Calculated properties

According to SevenNet-l3i5 (machine-learned potential), Ce2AuO4 in No. 139 has a volume of 14.7 Å³/atom. According to rev-vdW-DF2, monoclinic indium monoselenide has a volume of 27.3 Å³/atom.